Formula & System & Method & Average distance between the defect C and its 4 neighbouring Ge atoms in a supercell of 64 lattice sites sampled at a single k-point [angstrom] \\
\hline
germanium (Ge) & substitutional C dopant, Td-symmetric defect with net charge 0, using measured cell parameters & HSE06 hybrid DFT & 2.104 \\